Computed values

Calculations on a surface Hf atom (bonded to 6 O, and to Br of the adsorbate; 1.5 Å below the adsorbate-free surface's top heavy atom; one of 2 alike) beside intact adsorbed SiBr4 on hydroxylated m-HfO$_{2}$(-111) slab with 2.3 singly coordinated and 2.3 bridge-bonded OH groups per nm² of surface (θ = 0.76 nm⁻²) with r2SCAN+rVV10 (remark: partly dissociated, with a bond stretched by over 18%; at best metastable, as a reacted form is lower) yield a Hf-O bond length (min) of 2.04 Å, a longest Hf–O bond of 2.20 Å and a surface–adsorbate Hf–Br bond length of 2.93 Å.